Simulation summary

- monoclinic Ga6Al2N5P3 in Pm, monoclinic, neutral vacant gallium site (site 6 of 6), 32-atom simulation cell, with respect to the elemental phases: LDA (remark: doubtful: it includes the strain energy of another functional's geometry) defect formation energy 3.15 eV
- tetragonal Pd2ZnIn in P4/mmm, tetragonal, neutral vacant zinc site, 32-atom simulation cell, with respect to the elemental phases: GGA-PBEsol defect formation energy 1.68 eV
- Ru3RhPt2 in P3m1, neutral Pt vacancy (next to 9 Pt and 3 Ru), 54-atom cell, from the pure elements: r²SCAN defect formation energy 0.92 eV
- monoclinic InAl3N3P in Pm, monoclinic, neutral antisite phosphorus on the nitrogen sublattice (site 3 of 3), 32-atom simulation cell, with respect to the elemental phases: SevenNet-l3i5 (machine-learned potential) defect formation energy 1.87 eV
- tetragonal K4H3F in I4/mmm, tetragonal, neutral vacant hydrogen site (site 2 of 2), 32-atom simulation cell, with respect to the elemental phases: mBEEF (remark: doubtful: it includes the strain energy of another functional's geometry) defect formation energy 1.41 eV
- rhombohedral Y2Rh3Si in R-3m, rhombohedral, neutral vacant yttrium site, 24-atom simulation cell, with respect to the elemental phases: PET-OMAD-S (machine-learned potential) defect formation energy 2.38 eV
- rhombohedral NiTeS2 in R-3m, rhombohedral, neutral vacant tellurium site, 28-atom simulation cell, with respect to the elemental phases: MACE-MPA-0 (machine-learned potential) defect formation energy -0.90 eV
- monoclinic MgCdTe2 in C2/m, monoclinic, neutral vacant tellurium site (next to 4 Cd and 2 Mg), 48-atom simulation cell, with respect to the elemental phases: MACE-MPA-0 (machine-learned potential) defect formation energy 0.73 eV